- low-density amorphous InGaZnO4 (4.75 g/cm³), O atom (bonded to 2 In and 1 Ga; 3.18 Å from the defect) at interstitial H (charge -1; as a hydroxyl; nearest metals Zn at 2.3 Å, In at 2.6 Å, In at 2.7 Å, In at 2.8 Å and Ga at 2.9 Å): LAK on r²SCAN geometries (remark: such values missed their lab check; a learned potential made the glass; metals trap two of the electrons, and in HSE06 such forms are almost never as stable as charge +1; includes a lasting rearrangement of the glass) ¹⁷O C_Q 5.03 MHz